First-principles data

BN (F-43m), C on N's site next to Si on B's site, charge +1, spin 1/2, about C3v symmetry, nucleus: B with 3 N at 1.56 to 1.58 Å and 1 C at 1.57 Å, 1.57 Å from the atom with the most spin, mean of 3 alike by HSE06 (remark: probably depends on the cell's size; in a test radical the isotropic part was over 25% off the all-electron value) => smallest-magnitude ¹¹B A-tensor principal component -8.36 MHz, middle ¹¹B hyperfine tensor eigenvalue (ordered by magnitude) -13.7 MHz, ¹¹B hyperfine tensor eigenvalue of largest magnitude -15.5 MHz, core-polarization contribution to the ¹¹B isotropic hyperfine coupling constant -0.85 MHz